formula  case  functional  remark  result
α-Al₄SiC₄(10-10) covered by hexagonal hafnium(0001)  -  r2SCAN+rVV10  this method failed a lab check: work of separation  work of separation 3.37 J/m²
TaPt₂–zinc oxide (000-1) interface  -  r2SCAN with HSE06 band edges  this method failed its lab check  electron barrier 0.18 eV; hole barrier 2.32 eV
cubic rubidium bromide (110) covered by stannite Cu₂CdSnTe₄(101)  -  r2SCAN+rVV10  -  work of separation 0.33 J/m²; shortest distance across 2.74 Å; interface dipole 1.49 eV
trichromium silicide–silicon(100) interface, with segregated In  -  DFT (r2SCAN)  -  interface energy 1.81 J/m²
N incorporated on the As sublattice at the In₀.₅Al₀.₅As-on-In₀.₅Ga₀.₅As(001) interface  1.44×10¹⁴ per cm²  DFT (r2SCAN)  -  energy relative to the main interface site (in place of As, in the interior of In0.5Ga0.5As) 0.67 eV; energy relative to the main interface site (in place of As, in the seventh atomic layer of In0.5Ga0.5As) 0.67 eV; energy relative to the main interface site (in place of As, in the third atomic layer of In0.5Ga0.5As) 0.68 eV; energy relative to the main interface site (in place of As, in the first atomic layer of In0.5Ga0.5As) 0.34 eV; energy relative to the main interface site (in place of As, in the second atomic layer of In0.5Al0.5As) 0.00 eV; energy relative to the main interface site (in place of As, in the interior of In0.5Al0.5As) 0.02 eV
interface between platinum(001) and rock salt-type calcium oxide (110)  -  r2SCAN+rVV10  -  spacing 2.23 Å
zirconium triselenide monolayer supported on tantalum nitride (100)  -  r2SCAN+rVV10 with HSE06 band edges  the sheet didn't stay whole; this method failed a lab check: a barrier's change between two contacts, against spectra  electron barrier 0.261 eV; hole barrier 0.963 eV
fcc copper(100) covered by orthorhombic strontium hafnate (010)  -  r2SCAN+rVV10  an idealized interface; this method failed its lab check  inverse interface capacitance with relaxed ions 0.3 m²/F; added equivalent oxide thickness with relaxed ions 0.1 Å
rhombohedral indium monoselenide (0001) covered by cubic thallium bromide (110)  -  r2SCAN+rVV10  -  work of separation 0.25 J/m²; shortest distance across 3.46 Å; interface dipole 0.06 eV
amorphous La0.9Mg0.1O1.45 on GaN  -  r2SCAN with hybrid band edges  a learned potential made the glass  hole barrier 0.209 eV
interface between zinc(0001) and Sr-terminated cubic perovskite-type strontium molybdate(IV) (001)  -  r2SCAN+rVV10  -  work of separation 0.96 J/m²; work of adhesion (at most twice the metal's surface energy) 0.96 J/m²; spacing 2.90 Å
TiN(001)/Si(001) interface with Pt substituted for Ti  1.35×10¹⁴ per cm²  hybrid DFT (HSE06)  the contact is strongly strained; an idealized interface; the same calculation in r2SCAN failed its lab check  energy relative to the main interface site (in place of Ti, in the interface) 0.15 eV; energy relative to the main interface site (in place of Ti, in the first atomic layer of TiN) 0.00 eV; energy relative to the main interface site (in place of Ti, in the interior of TiN) 4.35 eV
lead metagermanate–LaAlₓSc₁₋ₓO₃ (x = 0.5) heterointerface, (001) orientation, at the in-plane lattice constant of PbGeO₃  -  a dielectric-dependent hybrid+SOC  this method failed a lab check: barrier for electrons  electron barrier from the first layer into the second 4.058 eV
crystalline Au3W on amorphous ZrO2 with 2 O/nm² between them  -  DFT (r2SCAN)  a learned potential made the glass  work function of the parted electrode 5.525 eV; unrelaxed work of separation 2.298 J/m²
F-43m GaAs(110) on I-42d CuGaSe2(110)  -  r2SCAN+rVV10 with dielectric-dependent hybrid r2SCAN band edges  -  valence offset (film less substrate) 0.19 eV
orthorhombic bismuth trifluoride (101) covered by rhombohedral Ba₃W₂O₉(11-23)  -  r2SCAN+rVV10 with HSE06 band edges  -  valence offset (film less substrate) 1.64 eV
interface between palladium(111) and silicon nitride (10−10) (β-silicon nitride type)  -  r2SCAN+rVV10  -  spacing 1.86 Å
LaPt2 on AlGaN2(000-1)  -  r2SCAN with HSE06 band edges  this method failed its lab check  electron barrier 2.68 eV; hole barrier 1.50 eV
orthorhombic germanium monosulfide (100) covered by rhombohedral antimony(0001)  -  r2SCAN+rVV10  -  shortest distance across 3.37 Å; interface dipole -0.05 eV
tetragonal hafnium oxide (100) covered by tin selenide (100) (Pnma)  -  r2SCAN+rVV10 with HSE06 band edges  -  valence offset (film less substrate) 2.99 eV; conduction offset (film less substrate) -2.33 eV
WTeSe on HfSe2  -  r2SCAN+rVV10 with HSE06 band edges  -  electron barrier from the lower sheet into the upper 0.815 eV
film of Y₀.₈Zr₀.₂O₁.₆ on 4H-SiC  -  DFT (r2SCAN)  a learned potential made the glass  insulator density 5.006 g/cm³; insulator's optical permittivity 3.880
tungsten sulfoselenide/molybdenum ditelluride vdW heterojunction  -  HSE06 with r2SCAN's spin-orbit shift  -  calculated lower sheet's gap 1.367 eV; calculated upper sheet's gap 1.904 eV
film of tetragonal zirconium silicon selenide (001) on tetragonal Sr₄As₂O(001)  -  r2SCAN+rVV10 with HSE06 band edges  this method failed a lab check: a barrier's change between two metals on one substrate  electron barrier 1.49 eV; hole barrier 0.26 eV